Simulation summary

Within HSE06 on r2SCAN geometries, an O atom (bonded to 3 In and 1 Ga; 3.20 Å from the defect) at an O vacancy holding two H (charge +2; as one H on metal and a hydroxyl; the missing O was bonded to 2 In and 1 Ga; nearest metals Ga at 1.8 Å, In at 2.3 Å, In at 2.9 Å, In at 3.7 Å and Ga at 3.7 Å) in amorphous In-Ga oxide (In:Ga = 1:1) (remark: such values missed their lab check; a learned potential made the glass; the sign means little, as η is near 1) is found to have a ¹⁷O QCC (C_Q) of 1.49 MHz.
the gas-phase oxidative addition Ru(cymene) + HF → RuH(cymene)F (cymene: p-cymene) was studied in transition-state theory with Eckart tunneling on PW6B95-D3(BJ)//ωB97X-D3(BJ) (ωB97X-V for some structures) (remark: the same calculation in ωB97M-V missed its lab check on rates; needs a change of spin, so may be far slower; may be far slower at low pressure), where its log10 of the high-pressure-limit rate constant (cm³ molecule⁻¹ s⁻¹) for the triplet pathway at 100 °C equals -16.3, its log10 of the high-pressure-limit rate constant (cm³ molecule⁻¹ s⁻¹) for the triplet pathway at 200 °C equals -15.5, its log10 of the high-pressure-limit rate constant (cm³ molecule⁻¹ s⁻¹) for the triplet pathway at 300 °C equals -15.0 and its log10 of the high-pressure-limit rate constant (cm³ molecule⁻¹ s⁻¹) for the triplet pathway at 400 °C equals -14.6.
Within HSE06 ΔSCF on r2SCAN+rVV10 geometries, an O atom (in C2H3O2; bonded to C, and to 2 La of the surface; accepting an H bond from O) of the adsorbed product of the step OH* + AcOH → OAc* + H2O on hydroxylated hexagonal La2O3(0001) surface at a coverage of 10.0 OH nm⁻² (surface concentration Γ = 0.83 nm⁻²) (remark: its lab check passed, but had no case like this; one of several forms of this termination; the surface is metastable, as it has a lower form; the product may have lower forms; a little less sure, as it converged slowly) is found to have an E_B(O 1s) (adsorbate-free surface E_vac = 0, calibrated to one experimental line) of 535.60 eV.
Within r²SCAN, an O atom (bonded to 1 Ga and 3 Zn; 3.68 Å from the defect) at an O vacancy (charge +2; the missing O was bonded to 1 In, 2 Ga and 1 Zn; nearest metals In at 2.2 Å, Ga at 2.3 Å, Ga at 2.3 Å, Zn at 2.4 Å and Ga at 3.2 Å) in amorphous 1:2:1 indium-gallium-zinc oxide (remark: not checked against measurements; a learned potential made the glass; includes a lasting rearrangement of the glass; without the cell's charged background, about 0.2 eV higher per unit of positive charge; with the core hole its sign may differ) is found to have an O 1s binding energy shift without final-state effects, relative to the O average in the defect-free film of 0.18 eV and an initial-state oxygen 1s core-electron binding energy minus that of the same atom without the defect of -0.27 eV.
(0001)-oriented WZ GaN between two shorted SrIrO3(001) electrodes terminated by IrO2 planes (8 cation planes thick, cubic perovskite SrIrO3 strained to fit the film, single domain, at the interface that the polarization points toward) was studied in r2SCAN+rVV10 (remark: not checked against measurements; an electrode reconstructed; an interface reacted), where its Ga(film)–O(electrode) contacts per unit interface area equals 7.6 per nm², its shortest contact distance between film Ga and electrode O atoms equals 1.88 Å, its average Ga(film)–O(electrode) contact distance equals 1.91 Å, its Ga(film)–Ir(electrode) contacts per unit interface area equals 13.9 per nm², its shortest contact distance between film Ga and electrode Ir atoms equals 2.43 Å and its average Ga(film)–Ir(electrode) contact distance equals 2.83 Å.
Within optB88-vdW//rev-vdW-DF2, the reaction MoO2(acac)2* → MoO2(acac)* + acac* on Mo(321) precovered with 5.4 CH3 per nm² (1.67 nm² cell, acac: acetylacetonate) (remark: the same calculation in rev-vdW-DF2 missed its lab check on clean surfaces' barriers; the barrier may be far too high, as the path may not begin at the reactant's lowest pose; the layer rearranges into a higher form than its reference, and a lower one may exist; the search may have missed a lower arrangement of the layer; DFT didn't follow the whole path) is found to have a transition-state energy referenced to the vapor-phase reactant of -3.58 eV.
Within ωB97X-D3(BJ), the gas-phase proton-transfer reaction MoO(OH)Cl3 + H2O → MoO(OH)2Cl2 + HCl is found to have an interatomic distance R(Mo-O) of the newly created bond in the first product of 1.85 Å, a first-product Mayer bond order for the newly created Mo–O bond of 1.11, a charge on Mo in the first product from Hirshfeld population analysis of 0.92 e, a length of the newly formed H–Cl bond in the second product of 1.28 Å and a Mayer bond order of the new H-Cl bond in the second product of 0.99.
Within rev-vdW-DF2, the reaction CH3* → CH2* + H* on Si-terminated tetragonal WSi2(112) precovered with 4.8 CH3 per nm² (1.24 nm² surface supercell) (remark: the surface itself rearranges) is found to have a d(C–H) at the transition state for the bond being cleaved of 1.56 Å, a ν‡ (magnitude of the imaginary frequency, fixed slab) of 782 cm⁻¹, a total net Bader charge of the adsorbed species in the TS geometry of -1.10 e and a ZPE correction to the forward barrier of -0.15 eV.
Within LAK on r2SCAN geometries, Se-substituted cubic BN (F-43m) ([Se] = 2.7×10²¹ cm⁻³, 3.12% of N sites) (regularly spaced neutral dopants, constrained to the pristine r2SCAN cell, no SO coupling) (remark: not checked against measurements) is found to have a number of free electrons per dopant atom of 1.
gaseous Sn(dmae)2 (name: bis(2-dimethylaminoethoxo)tin) was studied in B2GP-PLYP-D3(BJ)//ωB97X-D3(BJ) (remark: not checked against measurements; the ion is at best metastable), where its electron affinity (adiabatic, anion rearranged) equals -0.45 eV and its VDE of the anion after isomerisation equals 1.20 eV.
La-doped layered hexagonal Zn0.67Mg0.33O with charge-compensating cation vacancies (La on 12.5%, vacancies on 6.25% of cation sites), layers held flat (stress-free, Zn23Mg16La6O48 SQS supercell, one configuration) was studied in r2SCAN+rVV10 (remark: not checked against measurements), where its energy difference from the wurtzite phase, E − E_wurtzite equals 79.9 meV per formula unit.
GaN(0001), with NH2 on three in four of the top Ga atoms and NH3 on the rest, after replacing 8.6 NH2 per nm² by Cl (1.05 nm² cell) was studied in HSE06//r2SCAN+rVV10 (remark: the polar slab has an unscreened field), where its HOMO level of the slab's upper half relative to vacuum equals -7.05 eV and its conduction band minimum of the slab's upper half relative to vacuum equals -3.49 eV.